DFT results

EAM (force field) gives AlAg in P-6m2 (-1.6% biaxial strain in the (0001) plane) (remark: doubtful: it relaxed to a cell whose proportions differ from the given one's by over 8%) a ΔE vs. the undeformed cell of 6.104 meV atom⁻¹ and a mean biaxial stress (tension positive) of -3.783 GPa.